Crystal  Symmetry  Case  Method  Remark  Result
Al3Zn  Pm-3m  -  PBE  -  density of states within about 0.2 eV of the Fermi level 0.364 states/eV per atom; mean Fermi velocity 14.43 10⁵ m/s
PZO  Amm2  ε_biax = +2% in the (001) plane  PET-MAD-S 1.6 (machine-learned potential)  -  energy relative to the unstrained cell 9.634 meV/atom; mean in-plane stress, positive in tension 5.165 GPa
In2TeSe  -  sheet, -2% uniaxial strain in its plane, at right angles to a shortest lattice vector  PBEsol  doubtful  electron affinity 4.12 eV
ClI2K3  P-3m1  -  r2SCAN  -  energy of formation -1.95 eV per atom